DFT results

formula  space group  case  method  remark  result  measured
(100)-oriented HfSi$_{4}$C$_{5}$ surface  I$\bar{4}$, no. 82  slab thickness = 14.1 Å  DFT (PBE)  doubtful: it includes the strain energy of another functional's geometry  surface energy 3.41 J/m2  -
In2PAs  P-4m2  neutral As vacancy, 32-atom cell, from the pure elements  PET-OMat-S (machine-learned potential)  -  E$_{f}$ 2.14 eV  -
(100)-oriented TiNbO$_{4}$ surface  I$\bar{4}$m2, no. 119  slab thickness = 5.9 Å  revPBE  -  calculated bandgap energy 0.00 eV  -
Ta$_{3}$TiGe$_{2}$Si$_{6}$  C2, no. 5  -  r2SCAN meta-GGA  -  cell volume per atom 14.8 Å³ per atom  -
(010)-oriented Hg$_{2}$SeTe surface  Pmc2$_{1}$, no. 26  slab thickness = 7.7 Å  PBE+D4  -  ionization energy 4.87 eV  -
LuScTa$_{2}$O$_{8}$  Cm, no. 8  -  r2SCAN meta-GGA  -  electron effective mass 1.00 m_0  -
α-stannous oxide  P4/nmm, no. 129  -  DFT-LDA  doubtful: it includes the strain energy of another functional's geometry  ΔE$_{f}$ -1.38 eV per atom  formation enthalpy = -280.7 kJ/mol, or -1.455 eV/atom (298 K)
LaOI (lanthanum oxyiodide)  P4/nmm, no. 129  -  MACE-MPA-0+D3(BJ) (machine-learned potential)  -  Voigt–Reuss–Hill shear modulus 27.70 GPa; modulus of elasticity (Hill average) 66.54 GPa; elastic modulus C$_{11}$ 113.9 GPa; elastic modulus C$_{12}$ 31.28 GPa; elastic modulus C$_{13}$ 21.15 GPa; elastic modulus C$_{33}$ 30.66 GPa  -
Ti2Sn2Te3SSe4  -  sheet  DFT (PBE)  doubtful: the cells may differ in a second way, such as a distortion that only some of them made, so their differences needn't come from the stated change  ΔE$_{f}$ -0.58 eV per atom  -
Ti$_{3}$CN$_{2}$  P$\bar{3}$m1, no. 164  -  PET-MAD-S 1.6 (machine-learned potential)  -  cell volume per atom 9.8 Å³ per atom  -
GeSiC$_{2}$  P6$_{3}$mc, no. 186  neutral point defect $\mathrm{V_{C}}$ (next to 3 Ge and 1 Si), 32-atom simulation cell, with respect to the elemental phases  DFT (PBEsol)  -  E$_{f}$ 2.33 eV  -
zinc-blende ZnSe  F-43m  (110) surface, 4.0 Å film  DFT (PBEsol)  -  ionization energy 5.79 eV  ionisation energy = 6.82 eV ((110) face, photothreshold)
(010)-oriented BiSbSTe$_{2}$ surface  C2/m, no. 12  slab thickness = 6.3 Å  DFT-LDA  doubtful: it includes the strain energy of another functional's geometry  surface energy 0.47 J/m2  -
LiPdAl$_{2}$  Fm$\bar{3}$m, no. 225  point defect $\mathrm{Mn_{Li}}$, substituted fraction x = 1/8  r2SCAN meta-GGA  doubtful  substitution energy 0.88 eV  -
Nb2SeTe3  -  sheet  DFT (PBE)  -  E$_{vac}$ − E$_{F}$ 5.10 eV  -
nantokite (cuprous chloride)  -  (110) surface plane, slab thickness = 9.4 Å  DFT-LDA  doubtful: it includes the strain energy of another functional's geometry  surface energy 0.16 J/m2  -